DFT (r2SCAN) predicts that monoclinic K2Cr3S6 (potassium chromium sulfide) (C2/m) has a magnetization of 0.39 T and a degree of spin polarisation at the Fermi energy of 98 %. r²SCAN+U gives CaYMn2O6 (Pmc21) a magnetization of 0.75 T and a degree of spin polarisation at the Fermi energy of 100 %.